[HSE06] As1 Be1 P1 Si1 in I212121: calculated energy gap = 1.5 eV
[r²SCAN] CaRuGe3 in P63/mmc: calculated energy gap = 0.0 eV
[r²SCAN] intermetallic SrIrGa2 in P63/mmc: calculated energy gap = 0.0 eV
[r²SCAN+rVV10] strontium manganese indium selenide Sr2MnInSe5 in Cmc21: calculated energy gap = 0.0 eV
[r²SCAN+U] Cl2 Cu2 O4 Sr2 Yb1 in I4/mmm: calculated energy gap = 0.0 eV
[r²SCAN] KZnSF in P63mc: calculated energy gap = 3.2 eV
[r²SCAN] potassium nickel uranium sulfide KNiUS3 in Cmcm: calculated energy gap = 0.0 eV
[r²SCAN] zeta-Cu10Sb3: calculated energy gap = 0.0 eV